Calculated properties

## batisite (Ti2BaNa2Si4O14) in #46
r2SCAN shifted to the HSE06 gap results
static refractive index n(0): 1.73
electronic dielectric constant: 2.99
refractive index n (λ = 589 nm): 1.75
Δn (long-wavelength limit): 0.096
birefringence at 589 nm: 0.104
νd: 42
experiment: refractive index = 1.789 (batisite, at 589 nm, greatest principal value)

## C9H7N5 in #2
r2SCAN+rVV10 shifted to the HSE06 gap results
static refractive index n(0): 1.80
electronic dielectric constant: 3.22
refractive index n (λ = 589 nm): 1.84
Δn (long-wavelength limit): 0.318
birefringence at 589 nm: 0.368
νd: 22

## GaFr3F6 in #225
r2SCAN shifted to the HSE06 gap results
static refractive index n(0): 1.55
electronic dielectric constant: 2.40
refractive index n (λ = 589 nm): 1.56
νd: 81
energy at which direct absorption first reaches 1 per micrometre: 7.92 eV
calculated absorption onset energy minus bandgap: 0.62 eV

## BiGdO2S in #156
r2SCAN shifted to the HSE06 gap results
static refractive index n(0): 2.56
electronic dielectric constant: 6.54
refractive index n (λ = 589 nm): 2.70
Δn (long-wavelength limit): 0.059
birefringence at 589 nm: 0.068
νd: 14

## K6Br5Cl in #12
r2SCAN+rVV10 shifted to the HSE06 gap results
static refractive index n(0): 1.60
electronic dielectric constant: 2.56
refractive index n (λ = 589 nm): 1.62
Δn (long-wavelength limit): 0.000
birefringence at 589 nm: 0.000
νd: 40

## Li6Be3B4O12 in #2
r2SCAN shifted to the HSE06 gap results
static refractive index n(0): 1.58
electronic dielectric constant: 2.50
refractive index n (λ = 589 nm): 1.59
Δn (long-wavelength limit): 0.056
birefringence at 589 nm: 0.057
νd: 82

## SrV2F6 in P-31m
r2SCAN+U shifted to the HSE06 gap results
static refractive index n(0): 1.49
electronic dielectric constant: 2.22
refractive index n (λ = 589 nm): 1.50
Δn (long-wavelength limit): 0.017
birefringence at 589 nm: 0.018
νd: 68

## TlGeAsO4 in P21/m
r2SCAN+rVV10 shifted to the HSE06 gap results
static refractive index n(0): 1.91
electronic dielectric constant: 3.64
refractive index n (λ = 589 nm): 1.96
Δn (long-wavelength limit): 0.018
birefringence at 589 nm: 0.018
νd: 25

## AlGaS3 in #11
r2SCAN+rVV10 shifted to the HSE06 gap results
static refractive index n(0): 2.34
electronic dielectric constant: 5.46
refractive index n (λ = 589 nm): 2.44
Δn (long-wavelength limit): 0.083
birefringence at 589 nm: 0.094
νd: 18

## MnTl2GeTe4 in #121
r2SCAN+rVV10 shifted to the HSE06 gap results
static refractive index n(0): 3.46
electronic dielectric constant: 12.0
refractive index n (λ = 589 nm): 4.14
Δn (long-wavelength limit): 0.180
birefringence at 589 nm: 0.190
energy at which direct absorption first reaches 1 per micrometre: 1.19 eV

## RhGeF6 in P-1
r2SCAN shifted to the HSE06 gap results
static refractive index n(0): 1.59
electronic dielectric constant: 2.52
refractive index n (λ = 589 nm): 1.61
Δn (long-wavelength limit): 0.055
birefringence at 589 nm: 0.059
νd: 32

## InBiS3 in #11
r2SCAN shifted to the HSE06 gap + SOC results
static refractive index n(0): 3.13
electronic dielectric constant: 9.83
refractive index n (λ = 589 nm): 3.82
Δn (long-wavelength limit): 0.299
birefringence at 589 nm: 0.525
energy at which direct absorption first reaches 1 per micrometre: 1.63 eV

## C9H9BrO in #14
r2SCAN+rVV10 shifted to the HSE06 gap results
static refractive index n(0): 1.76
electronic dielectric constant: 3.11
refractive index n (λ = 589 nm): 1.80
Δn (long-wavelength limit): 0.089
birefringence at 589 nm: 0.099
νd: 29

## Ti3LaO7 in #11
r2SCAN+U shifted to the HSE06 gap results
static refractive index n(0): 2.51
electronic dielectric constant: 6.31
refractive index n (λ = 589 nm): 1.74
Δn (long-wavelength limit): 0.437
birefringence at 589 nm: 0.777
energy at which direct absorption first reaches 1 per micrometre: 1.39 eV

## CdK2SbH in #11
r2SCAN+rVV10 shifted to the HSE06 gap results
static refractive index n(0): 2.57
electronic dielectric constant: 6.60
refractive index n (λ = 589 nm): 3.08
Δn (long-wavelength limit): 0.413
birefringence at 589 nm: 0.826
energy at which direct absorption first reaches 1 per micrometre: 1.75 eV

## LiBiSnTe3 in P3m1
r2SCAN+rVV10 shifted to the HSE06 gap results
static refractive index n(0): 4.60
electronic dielectric constant: 21.2
refractive index n (λ = 589 nm): 7.23
Δn (long-wavelength limit): 0.209
birefringence at 589 nm: 0.108
energy at which direct absorption first reaches 1 per micrometre: 1.05 eV